According to TM, MgCo2BiO6 in R3 (P = 12 GPa) has an electronic density of states near the Fermi level (within about 0.2 eV) of 0.357 states/eV per atom.
According to rev-vdW-DF2, titanium triselenide in Cmcm (ε_biax = -1.2% in the (010) plane) has an electronic density of states near the Fermi level (within about 0.2 eV) of 0.262 states/eV per atom, a strain energy per atom of 2.662 meV/atom and a mean in-plane stress σ∥ (positive = tensile) of -1.540 GPa.